First-principles data

r2SCAN run on Bi at the Σ13 (431)[-111] STGB in bcc Mo, solute on the Mo site 2.3 Å away from the interface plane, boundary area of 1.01 nm² per solute atom (remark: this method missed its lab check) finished: segregation energy from a substitutional site in bulk Mo (negative if bound) = -0.60 eV
r2SCAN run on Ni at the Mo/TaN coincidence phase boundary, (110) plane of Mo against the N-terminated (0001) plane of WC-type TaN, solute at the most open of the Mo sites, 1.05 nm² of interface per solute, matching 15:14 surface unit cells, rotated 0.4°, TaN at 1.4% and -0.7% strain (remark: not checked against measurements; an idealized interface, with no sites tried inside the TaN) finished: segregation energy from a substitutional site in bulk Mo (negative if bound) = -0.29 eV
r2SCAN run on Ge at the Mo/SiO2 coincidence phase boundary, (110) plane of Mo against the O-terminated (0001) plane of α-quartz SiO2, substituting on the most compressed Mo site, one solute atom per 1.19 nm², matched at 17:6 surface cells, rotated by 4.7°, SiO2 strained by -0.9% and -4.3% (remark: not checked against measurements; an idealized interface, with no sites tried inside the SiO2; the partner has distorted) finished: segregation energy from a substitutional site in bulk Mo (negative if bound) = -0.09 eV
r2SCAN run on Zn at the coincidence boundary between Mo (110) and TiN (001), A = 0.84 nm² per solute, coincidence lattice of 12:10 surface meshes, azimuthal rotation 26.2°, TiN strained by -1.9% and -4.1% (remark: not checked against measurements; an idealized interface, with no sites tried inside the TiN) finished: segregation energy from a substitutional site in bulk Mo (negative if bound) (most stable site) = -0.63 eV
RPBE+D4 run on Ni at the coincidence interface of Mo(110) with two sheets of graphene, 1.12 nm² per solute atom, 16:22 coincidence of surface unit cells, 6.2° in-plane rotation, strain in graphene of -0.1% and -2.6% (remark: not checked against measurements; an idealized interface, with no sites tried inside the graphene; its dispersion energy is unsure; its electronic state is unsure) finished: segregation energy from a substitutional site in bulk Mo (negative if bound) (most stable site) = -0.92 eV